| Crystal | Space group | System | Method | Remark | Result | experiment |
|---|---|---|---|---|---|---|
| auric chloride (AuCl3) | P2_1/c | (001) biaxial strain, ε = +1% | DFT (LDA) | doubtful | directional harmonic mean hole mass ⟨1/m_h*⟩⁻¹ 2.168 m0 | - |
| ordered CuSn1.5Ge0.5Te3 | C2/m | - | DFT (PBEsol) | - | density of states N(E) averaged over approximately E_F ± 0.4 eV 0.356 states/eV per atom | - |
| tetragonal perovskite strontium hafnium oxide | - | - | DFT (PBEsol) | - | cell volume per atom 13.4 A^3/atom | - |
| disodium hexafluoroiridate (Na2IrF6) | P-31m | at 2.5 GPa | HISS | - | cell volume per atom 12.8 A^3/atom | - |
| Al5Cu2NiIr2 | Cm | +3% (010) biaxial strain, out-of-plane dimension fixed | DFT (r2SCAN) | - | ⟨d_NN⟩ 2.499 Å; distance from copper to the closest atom in its first coordination shell 2.549 Å; longest center-to-vertex distance in the Cu coordination polyhedron 2.888 Å | - |
| Ti3Ge2SiN8 | R3m | - | SevenNet-0 (machine-learned potential) | - | lowest zone-center optical phonon frequency (negative if imaginary) 104.3 1/cm | - |
| Lu2Br5 | P2_1/m | [010] axis strained uniaxially by +3% | r²SCAN+D3(BJ) | - | cell volume per atom 28.4 A^3/atom | - |
| Mn2O3 | R-3 | -1% biaxial strain in the (0001) plane | DFT (PBEsol) | - | computed band-gap energy 0.00 eV | unstrained Mn2O3 (ζ, perovskite, P-1): band gap = 0.45 eV (direct) |